Computed values

## theta-Al₂O₃, silicon dopant on an aluminum site adjacent to a magnesium dopant on an aluminum site, charge -1, spin 1/2, on the Al site with 4 O at a mean 1.77 Å and the Al site with 6 O at a mean 1.93 Å, about C1 symmetry, nucleus: Mg with 6 O at 2.00 to 2.13 Å, part of the defect, 3.36 Å from the atom with the most spin
PBEsol on HSE06 geometries results
remark: this charge is never the stable one
magnesium-25 quadrupole coupling constant eQV_zz/h: -4.65 MHz
atomic spin population (Voronoi partitioning): 0.001 electrons

## MgO (Fm-3m), B on Mg's site next to a vacancy of O, charge 0, spin 1/2, about Cs symmetry, nucleus: Mg with 5 O at 2.05 to 2.13 Å and 1 B at 2.48 Å, 2.48 Å from the atom with the most spin, mean of 2 alike
DD-PBE0 on HSE06 geometries results
magnesium-25 quadrupole coupling constant eQV_zz/h: -1.02 MHz
atomic spin population (Voronoi partitioning): 0.052 electrons

## β-Ga2O3 (C2/m), Be on Ga's site next to Mg on Ga's site, charge -1, spin 1/2, on the Ga site with 4 O at a mean 1.84 Å and the Ga site with 6 O at a mean 2.00 Å, about C1 symmetry, nucleus: Mg with 6 O at 2.00 to 2.17 Å, part of the defect, 2.17 Å from the atom with the most spin
r2SCAN on HSE06 geometries results
magnesium-25 quadrupole coupling constant eQV_zz/h: -5.38 MHz
atomic spin population (Voronoi partitioning): -0.004 electrons

## GaP, oxygen dopant on a phosphorus site adjacent to a magnesium dopant on a gallium site, charge -1, spin 1/2, about Cs symmetry, nucleus: Mg with 1 O at 2.00 Å and 3 P at 2.53 to 2.54 Å, part of the defect, 3.41 Å from the atom with the most spin
DD-PBE0 on HSE06 geometries results
magnesium-25 quadrupole coupling constant eQV_zz/h: -9.54 MHz
atomic spin population (Voronoi partitioning): 0.040 electrons

## c-In₂O₃, nitrogen dopant on an oxygen site adjacent to a magnesium dopant on an indium site, charge +1, spin 1/2, on the In site with 6 O at a mean 2.19 Å, about C1 symmetry, nucleus: Mg with 5 O at 2.02 to 2.12 Å and 1 N at 2.34 Å, part of the defect, 2.34 Å from the atom with the most spin
DD-PBE0 on HSE06 geometries results
magnesium-25 quadrupole coupling constant eQV_zz/h: 11.1 MHz
atomic spin population (Voronoi partitioning): 0.011 electrons

## HfZrO₄ (No. 7), tungsten dopant on a hafnium site adjacent to a magnesium dopant on a hafnium site, polar orthorhombic phase, Hf and Zr in alternate (001) planes, charge +1, spin 1/2, about C1 symmetry, nucleus: Mg with 6 O at 2.03 to 2.38 Å, part of the defect, 2.1 Å from the atom with the most spin
PBEsol on HSE06 geometries results
magnesium-25 quadrupole coupling constant eQV_zz/h: 4.66 MHz
atomic spin population (Voronoi partitioning): -0.004 electrons